Computed values

[r2SCAN+rVV10] Cl adatom on clean m-ZrO2(001), surface coverage 0.93 /nm² (remark: the surface is metastable, as it has a lower form; a bond of the surface opens): deformation energy of the surface = 2.63 eV, E_int between the deformed adsorbate and surface = -4.92 eV, E_ads,nl (nonlocal dispersion part of the adsorption energy) = -0.19 eV, zero-point energy change upon adsorption (ΔZPE) = 0.03 eV, highest normal-mode wavenumber of the adsorbate in the harmonic approximation = 312 1/cm
[HSE] MgAl2O4 spinel [Fd-3m], As on the Al site (AsAl), each chemical potential set to the energy per atom of the pure element (remark: not checked against measurements): formation energy ΔEf with the Fermi level at the center of the bandgap = 7.25 eV, stable charge state q at midgap EF = 2 e, defect formation energy ΔHD,q (q = +2, EF = EV) = 0.06 eV, defect formation energy ΔHD,q (q = 0, EF = EV) = 7.42 eV, defect formation energy ΔHD,q (q = -2, EF = EV) = 19.48 eV, defect formation energy ΔHD,q (q = -4, EF = EV) = 32.84 eV
[B2GP-PLYP-D3(BJ)//ωB97X-D3(BJ)] the gas-phase ion-pair formation e⁻ + ZnMe(SH) → Zn(SH)⁻ + CH3⁺ + e⁻ (remark: not checked against measurements): reaction threshold energy from thermochemistry at 0 K = 11.12 eV
[RPBE//rev-vdW-DF2] CH3C(C)C(CH2)CH3 adsorbate on Ru(0001) (remark: the same calculation in rev-vdW-DF2 missed its lab check): E_form using CH4 gas and H2 gas as references = 6.05 eV
[scalar-relativistic PBE0] isolated neutral Fe–Xe atom pair, CM-frame energies, classical scattering off the repulsive wall of the lowest electronic state found (remark: not checked against measurements): σMT(E = 100 eV) = 4.51 Å², σMT(E = 300 eV) = 2.81 Å², σMT(E = 1000 eV) = 1.52 Å², σMT(E = 3000 eV) = 0.799 Å²
[transition-state theory on r2SCAN+rVV10] amorphous HfO2 surface bearing 6.7 OH groups per nm², reaction O-H* + MoO2Cl2 → O-MoO2Cl* + HCl at a full inhibitor layer of (dimethylamino)trimethylsilane (bound by SiMe3(NMe2) + H* → SiC3H9* + C2H7N; 2.5 per nm²), less one molecule per cell,, lateral cell area 1.19 nm², under 10 Pa of gas (remark: not checked against measurements; one patch of a glass that a learned potential made; with estimated vibrations): log10 of net reaction events per site per second at 250 °C, disregarding competing reactions = 4.2, log10 of net reaction events per site per second at 400 °C, disregarding competing reactions = 4.1, log10 of net reaction events per site per second at 550 °C, disregarding competing reactions = 3.6
[optB88-vdW//rev-vdW-DF2] reaction Ti(CH3CH(CH3)O)2* → Ti(CH3CH(CH3)O)* + CH3CH(CH3)O* on N/Ti-terminated TiN(100) (remark: the same calculation in rev-vdW-DF2 missed its lab check): activation energy from the adsorbed reactant = 2.09 eV
[rev-vdW-DF2] (111)-oriented silicon passivated with one hydrogen atom on each topmost atom, ordered monolayer of the alkyne C10H18 (Si-H* + R-C≡CH → Si-CH=CHR*, R = octyl), molecules packed at 3.91 per nm², 2 to a cell: total number of gauche linkages in the tails = 0 per cell, avg. no. of bonds to substrate = 1 per molecule, mean bonding distance between carbon in the molecule and silicon in the surface = 1.87 Å